Calculated properties

| Crystal | Case | Theory | Remark | Free-surface segregation energy from a substitutional site in bulk NiAl (negative if bound) (solute on the NiAl fracture surface) [eV] |
|---|---|---|---|---|
| Ti in place of an interfacial Ni atom in the NiAl(110)/Ru(0001) coincidence cell | areal solute density 1/0.93 nm⁻², commensurate 8:15 surface cells, θ = 30°, ε(Ru) = -0.2%, -2.2% | r2SCAN | not checked against measurements; an idealized interface, with no sites tried inside the Ru; the conductor would break within itself first | -1.01 |